Crystal & Symmetry & Case & Functional & Result \\
\hline
zirconium cobalt carbide (Zr$_{4}$Co$_{2}$C) & Fd$\bar{3}$m, cubic & - & a learned potential, on slabs that it relaxed and DFT didn't & Wulff-averaged surface energy from slabs optimized by a machine learning interatomic potential without DFT relaxation 2.38 J m⁻²; Wulff area fraction of the main facet family from slabs relaxed with a machine-learning potential but not with DFT 41 %; Wulff shape flatness (MLIP-relaxed slabs, no DFT relaxation) 1; elongation of the equilibrium crystal shape from slabs relaxed with a machine-learned potential rather than DFT 1; equilibrium morphology sphericity (slabs optimised by ML potential, not by DFT) 0.98 \\
Ti-Ga compound Ti$_{5}$Ga$_{4}$ & P6$_{3}$/mcm, hexagonal & face: (0 0 1) & a learned potential, on slabs that it relaxed and DFT didn't & Wulff-averaged surface energy from slabs optimized by a machine learning interatomic potential without DFT relaxation 2.00 J m⁻²; Wulff area fraction of the main facet family from slabs relaxed with a machine-learning potential but not with DFT 33 %; Wulff shape flatness (MLIP-relaxed slabs, no DFT relaxation) 1.05; elongation of the equilibrium crystal shape from slabs relaxed with a machine-learned potential rather than DFT 1; equilibrium morphology sphericity (slabs optimised by ML potential, not by DFT) 0.97; proportion of the equilibrium habit covered by {001} faces, based on MLP-relaxed slabs without DFT re-relaxation 0.00 % \\
Zr8Al & I4/mmm & face: (0 0 1) & a learned potential, on slabs that it relaxed and DFT didn't & Wulff-averaged surface energy from slabs optimized by a machine learning interatomic potential without DFT relaxation 1.88 J m⁻²; Wulff area fraction of the main facet family from slabs relaxed with a machine-learning potential but not with DFT 34 %; Wulff shape flatness (MLIP-relaxed slabs, no DFT relaxation) 1; elongation of the equilibrium crystal shape from slabs relaxed with a machine-learned potential rather than DFT 1; equilibrium morphology sphericity (slabs optimised by ML potential, not by DFT) 0.96; proportion of the equilibrium habit covered by {001} faces, based on MLP-relaxed slabs without DFT re-relaxation 10 % \\
Gd2Hf2O7 & Fd-3m & face: (1 0 0) & a learned potential, on slabs that it relaxed and DFT didn't & Wulff-averaged surface energy from slabs optimized by a machine learning interatomic potential without DFT relaxation 1.50 J m⁻²; Wulff area fraction of the main facet family from slabs relaxed with a machine-learning potential but not with DFT 99 %; Wulff shape flatness (MLIP-relaxed slabs, no DFT relaxation) 1; elongation of the equilibrium crystal shape from slabs relaxed with a machine-learned potential rather than DFT 1; equilibrium morphology sphericity (slabs optimised by ML potential, not by DFT) 0.93; proportion of the equilibrium habit covered by {100} faces, based on MLP-relaxed slabs without DFT re-relaxation 0.00 % \\